| compound | symmetry | functional | remark | result |
|---|---|---|---|---|
| Au2GeSb | Pmmn | r2SCAN meta-GGA | - | E_form 0.08 eV atom⁻¹ |
| MgNi6ZnN2 | Fm-3m | r2SCAN meta-GGA | metallic, and in good metals electrons carry most of the heat | K/G 2.79; longitudinal sound velocity v_L 6.35 km s⁻¹; transverse speed of sound 3.13 km s⁻¹; average acoustic velocity 3.51 km s⁻¹; Θ_D 477 K; κ_min 1.5 W/m-K |
| Mg5IrAu | P4/mmm | r2SCAN meta-GGA | - | intraband plasma frequency 5.73 eV; root-mean-square Fermi velocity 8.46 ×10⁵ m/s; ρ_0λ product 13.5 ×10⁻¹⁶ Ω m²; smallest principal plasma frequency 5.25 eV; Drude plasma energy (maximum over directions) 5.96 eV; ρλ product along the best axis 12.5 ×10⁻¹⁶ Ω m² |
| MnPdAs2 | Pmn2_1 | r2SCAN meta-GGA | - | V_zz at the Mn nucleus -1.79 ×10²¹ V/m²; asymmetry parameter of the electric field gradient at Mn 0.97; magnitude of the Mn quadrupole coupling constant 14.3 MHz; position of the highest-frequency peak in the manganese NQR spectrum 3.80 MHz |
| PbCPH6Cl3 | Pm | r2SCAN+rVV10 | - | m_e* along b 0.16 m0; electron mass parallel to the a-axis 1.0 m0; effective mass of electrons along the ab-plane normal 1.1 m0 |
| NdGa2 | P6/mmm | r2SCAN meta-GGA | - | abs. cross section per particle volume (small sphere in water, 400–700 nm) 13 μm²/μm³; abs. cross section per particle volume (small sphere in water, 700–1350 nm) 6.6 μm²/μm³ |
| Cs3Ag3As2 | R-3m | r2SCAN+rVV10 | - | electron occupation of the 5p subshell per cesium atom 6.0; occupied Cs 5p band centre relative to the VBM -9.13 eV; electron occupation of the 4d subshell per silver atom 9.9; occupied Ag 4d band centre relative to the VBM -3.78 eV; electron occupation of the 4s subshell per arsenic atom 1.8; occupied As 4s band centre relative to the VBM -9.67 eV |
| Tl2CrTi2S6 | P-1 | r2SCAN meta-GGA | - | average QTAIM charge of Tl 0.66 e; average QTAIM charge of Cr 1.41 e; average QTAIM charge of Ti 1.81 e; average QTAIM charge of S -1.06 e |
| La12Co6Ni | Im-3 | r2SCAN meta-GGA | - | Ni atomic magnetic moment μ(Ni) -0.10 μB |
| AuInGa2 | R3m | r2SCAN meta-GGA | - | worst-axis resistivity scaling figure of merit ρ_0 × λ 10.6 ×10⁻¹⁶ Ω m² |
| WRu3 | Imm2 | r2SCAN meta-GGA | - | compression modulus 332 GPa |
| Ta5RhIr4 | P4/mmm | r2SCAN meta-GGA | - | ħω_p (intraband, unscreened) 7.20 eV; lowest bare plasma energy over all polarisations 6.57 eV; energy of the lowest-lying plasmon 14.58 eV; solar absorptance α_s (opaque) 39 %; visible light transmission (VLT) through a 10 nm film 19 %; width of the hyperbolic region 0.00 eV |